First-principles data

When C16H16BClFeO3 in P-1 is calculated with r2SCAN+rVV10, the average Bader volume of Fe is 10.0 Å^3, the average Bader volume of H is 6.8 Å^3, the average Bader volume of B is 5.4 Å^3, the average Bader volume of C is 10.3 Å^3, the average Bader volume of O is 18.5 Å^3 and the average Bader volume of Cl is 29.5 Å^3. When monoclinic Co7Ge3 in C2/m is calculated with DFT (r2SCAN), the average Bader volume of Co is 10.9 Å^3 and the average Bader volume of Ge is 13.0 Å^3. When tetragonal Ba2Zn4SnGe3 in P-4m2 is calculated with DFT (r2SCAN), the average Bader volume of Ba is 25.9 Å^3, the average Bader volume of Zn is 17.4 Å^3, the average Bader volume of Sn is 27.4 Å^3 and the average Bader volume of Ge is 25.4 Å^3. When trigonal SrCaIrO6 in P-31c is calculated with DFT (r2SCAN), the average Bader volume of Sr is 17.8 Å^3, the average Bader volume of Ca is 11.9 Å^3, the average Bader volume of Ir is 9.7 Å^3 and the average Bader volume of O is 16.0 Å^3.